crystal & functional & remark & energy relative to the C2221 phase [meV/atom] \\
\hline
fluorite-type SiO$_2$ & non-SCC DFTB (tight binding) & - & 1589 \\
cubic MnSrO$_3$ & AM05 & not the ground state; doubtful: it includes the strain energy of another functional's geometry & 47.75 \\